At the DFT (r2SCAN) level, an interstitial N2 molecule in amorphous In-Ga-Zn oxide (In:Ga:Zn = 3:1:2) (mean across sites adjacent to voids) (remark: a learned potential made the glass; not checked against measurements; a lower hop is often missed; one hop doesn't show how mobile it is) shows a lowest barrier for an elementary N2 migration step at charge 0 of 1.68 eV. According to hybrid DFT (HSE06), H_i in a-In-Sn-Zn-O (In:Sn:Zn = 1:1:1) (site-averaged value) (remark: a learned potential made the glass; not checked against measurements; only 5 of 18 sites gave a value; a larger cell would probably lower r2SCAN's barrier at some sites) has an Ea,min of the single hop from H on metal to hydroxyl, q = -1 of 0.62 eV. At the DFT (r2SCAN) level, fluorine interstitial defect in a-In-Zn-O, In/Zn = 5/1 (site-averaged value) (remark: a learned potential made the glass; not checked against measurements; a lower hop is often missed; one hop doesn't show how mobile it is) shows a lowest single-hop migration barrier of F, charge -1 of 0.98 eV. According to DFT (r2SCAN), an interstitial N2 molecule in amorphous In-Ga-Zn oxide (In:Ga:Zn = 4:1:1) (mean over sites beside voids) (remark: a learned potential made the glass; not checked against measurements; a lower hop is often missed; one hop doesn't show how mobile it is) has a lowest barrier for an elementary N2 migration step at charge 0 of 1.90 eV. According to hybrid DFT (HSE06), oxygen vacancy in amorphous In–Ga–Zn–O (In:Ga:Zn = 4:2:3) (mean for 4 oxygen sites, each surrounded by 2 In, 1 Ga and 1 Zn) (remark: a learned potential made the glass; not checked against measurements) has a lowest single-hop vacancy migration barrier, charge +2 of 0.47 eV.